Within r²SCAN+rVV10, the 180° domain wall on (11-20) in R3c LiNbO3 (the Y wall, at +1% biaxial strain across the polar axis) is found to have a domain-wall width, defined as 2ξ of the fitted tanh profile of 2.6 Å.